DFT results

Compound  Symmetry  Case  Theory  Root-mean-square displacement of Be along one axis at 298 K by PBEsol [Å]
tetragonal MnNi₃Be₄  I4/mmm, no. 139  element: Be  PBEsol, harmonic  0.082